DFT results

UH2I2Cl2 in No. 12 by r2SCAN+rVV10 shifted to the HSE06 gap → principal index of refraction at λ = 589 nm with vibration direction 14° from c 1.86, n (λ = 589 nm, E at 29° to a) 1.90, real part of the refractive index for E ∥ b at 589 nm 2.01
TlPaSiO$_5$ in No. 15 by r2SCAN shifted to the HSE06 gap → n (λ = 589 nm, E at 6° to a) 1.97, real part of the refractive index for E ∥ b at 589 nm 2.00, index of refraction at 589 nm almost perpendicular to the ab-plane 2.02
C$_{14}$H$_{10}$F$_3$NO in No. 2 by r2SCAN+rVV10 shifted to the HSE06 gap → refractive index for 589 nm light polarised perpendicular to (010) 1.60, n (λ = 589 nm, E at 8° to a) 1.88, principal index of refraction at λ = 589 nm with vibration direction 16° from c 2.06
GeH2At2 in C2/m by r2SCAN+rVV10 shifted to the HSE06 gap → refractive index along the c axis at 589 nm 2.81, n$_a$(589 nm) 3.25, real part of the refractive index for E ∥ b at 589 nm 3.25
SrLaPSe in No. 160 by r2SCAN+rVV10 shifted to the HSE06 gap → ordinary-ray index of refraction at a wavelength of 589 nm 3.37, refractive index along the c axis at 589 nm 3.38
Na$_2$Tm$_2$B$_2$TeO$_{10}$ in No. 14 by r2SCAN shifted to the HSE06 gap → principal index of refraction at λ = 589 nm with vibration direction 5° from c 1.76, real part of the refractive index for E ∥ b at 589 nm 1.77, refractive index at 589 nm nearly normal to the bc plane 1.78
AlSe in P63mc by r2SCAN+rVV10 shifted to the HSE06 gap → ordinary-ray index of refraction at a wavelength of 589 nm 2.74, refractive index along the c axis at 589 nm 2.57
lithium copper iron oxide (Li$_3$CuFe$_2$O$_6$) in No. 12 by r2SCAN+U shifted to the HSE06 gap → principal index of refraction at λ = 589 nm with vibration direction 38° from c 2.35, real part of the refractive index for E ∥ b at 589 nm 2.57, n (λ = 589 nm, E at 52° to a) 2.57